According to r2SCAN ΔSCF on r2SCAN+rVV10 geometries, a W atom (bonded to 6 F, and to O of the surface) of intact adsorbed WF6 on hydroxylated MgO(111) surface with 13.1 bridging OH groups per nm² (coverage 1.09 × 10¹⁴ cm⁻²) (remark: not checked against measurements; at best metastable, as a reacted form is lower; a bond of the surface opens; less sure for a transition metal in a compound) has an initial-state term of ΔEB(W 4f7/2) relative to W attached to 6 F in WF6 gas of -4.62 eV.